DFT results

| Crystal | Case | Theory | Remark | ⁶⁷Zn NQCC (C_Q) [MHz] | Quadrupolar asymmetry parameter η_Q |
|---|---|---|---|---|---|
| InGaZnO4 with an amorphous structure | Zn atom (neighbours O at 2.00, 2.09, 2.09 and 2.17 Å; H at 1.71 Å; nearest metal In at 3.01 Å; 1.71 Å from the defect) at an O vacancy holding two H (charge 0; as two H on metals; the missing O was bonded to 2 Ga and 1 Zn; nearest metals Ga at 1.9 Å, Zn at 2.1 Å, Ga at 2.5 Å, Ga at 3.1 Å and Zn at 3.4 Å) | HSE06 on r2SCAN geometries | such values missed their lab check; a learned potential made the glass | 14.9 | 0.80 |